crystal; symmetry; case; theory; remark; result
reaction Ni(Me-amd)* → Ni(CH3NC(CH3)NCH2)* + H* on Ni/Si-terminated NiSi(111); -; Me-amd: N,N'-dimethylacetamidinate; RPBE//rev-vdW-DF2; this method puts whole depositions too far uphill; ΔE_rxn (species adsorbed separately) -0.27 eV
GaAs(110) (clean surface); -; "surface As atom (bonded to 3 Ga, and to Hf of the adsorbate; 0.3 Å below the adsorbate-free surface's top heavy atom) beside the adsorbed product of the step HfCl4 → HfCl3* + Cl*, surface coverage 0.74 nm⁻²"; r2SCAN ΔSCF on r2SCAN+rVV10 geometries; "its lab check passed, but had no case like this; the product may have lower forms"; "binding energy offset of the arsenic 3d5/2 photoemission peak from the substrate's own peak 0.22 eV; As 3d5/2 core-level shift excluding final-state screening, relative to the same line of the substrate 0.01 eV; As 3d5/2 final-state shift vs. the substrate line 0.21 eV"
the reaction AlF* + H* → Al* + HF* on Mo(111); -; -; RPBE//rev-vdW-DF2; -; reaction barrier referenced to the separately adsorbed reactants 1.96 eV
Al3Sc (scandium trialuminide); Pm-3m; bound H–vacancy pair, with the vacancy on the Sc site,, H coordinated by 4 Al and 1 Sc; r²SCAN; -; "partial charge on hydrogen from Bader analysis -1.11 e; Bader atomic volume of hydrogen 9.1 Å3"
La-doped polar orthorhombic ZrO2 (Pca2₁) with La on 12.5% of cation sites, compensating vacancies on 3.12% of O sites, and the dopants filling adjacent cation planes normal to b in turn; -; fully relaxed Zr28La4O62 supercell; r2SCAN+rVV10; -; "cell volume per cation 35.22 Å3; mean polar displacement of the anions from their fluorite sites 0.240 Å"
amorphous In-Ga-Zn oxide (In:Ga:Zn = 2:2:1); -; O atom (bonded to 3 In at 2.08 to 2.14 Å), defect-free, quenched sample 5; LAK on r2SCAN geometries; "such values missed their lab check; a learned potential made the glass"; C_Q(¹⁷O) 5.67 MHz
Al(111) (clean surface); -; "C atom (in C2H6In; bonded to 3 H and In; one of 2 alike) of reacted InMe3 (split into C2H6In (on Al) and CH3 (on Al)), surface coverage 0.91 nm⁻²"; r2SCAN on r2SCAN+rVV10 geometries; other products may be lower; "C Bader charge (ground state) -0.36 e; Bader charge on C in the core-hole state, including the charge of the hole -1.22 e; Bader electrons gained by the adsorbate upon core-hole creation (overestimates the charge transfer) 0.70"
amorphous GaZnO_x (Ga/Zn = 1/1); -; "metal with a share of the trapped electrons at interstitial H (charge -1; with two electrons trapped on metals)"; LAK ΔSCF on r2SCAN geometries; "not checked against measurements; a learned potential made the glass; without the cell's charged background, about 0.2 eV higher per unit of positive charge; some sites may ionize in a larger cell; most sites include a lasting rearrangement of the glass; most sites are probably less stable than at charge +1"; "Ga 2p core-level shift (CLS) averaged over 6 Ga sites and referenced to the mean Ga binding energy in the defect-free film -0.43 eV; minimum Ga 2p core-level binding-energy shift over 6 Ga sites (relative to the Ga mean in the defect-free film) -0.96 eV; highest Ga 2p core-level shift among 6 Ga sites, relative to the mean Ga 2p binding energy of the defect-free film -0.13 eV; Zn 2p core-level shift (CLS) averaged over 10 Zn sites and referenced to the mean Zn binding energy in the defect-free film -0.24 eV; minimum Zn 2p core-level binding-energy shift over 10 Zn sites (relative to the Zn mean in the defect-free film) -0.80 eV; highest Zn 2p core-level shift among 10 Zn sites, relative to the mean Zn 2p binding energy of the defect-free film 0.34 eV"